Simulation summary

OFR2 predicts that CuAlS2 (space group P-4m2) has a theoretical VBM–CBM gap of 1.61 eV. As measured, CuAlS2 (chalcopyrite, I-42d) has a band gap of 3.5 eV.
PET-OMat-S (machine-learned potential) gives Ga3AlN3As (space group P3m1) (remark: without LO-TO splitting) a highest-frequency Γ mode without LO–TO splitting of 610 1/cm.
r2SCAN+rVV10 predicts that Cd3Zn4Se7 (space group R3) has a ΔE_f of -0.77 eV atom⁻¹.
DFT (PBEsol) predicts that Na2InYI6 (space group R3) (remark: doubtful) has a hole effective mass (harmonic mean over directions) of 2.659 mₑ.